First-principles data

Task: estimate the GLLB-SC result for AgCd<sub>2</sub>AlS<sub>4</sub> (space group Pmn2<sub>1</sub>) (+3% biaxial strain in the (001) plane, other dimensions held).
Answer: calculated energy band gap 2.91 eV